Computed values

* Nb3SnS8 [R3m, no. 160]: GFN1-xTB (tight binding) (remark: doubtful: it relaxed to a cell whose proportions differ from the given one's by over 8%) volume 16.5 Å^3/atom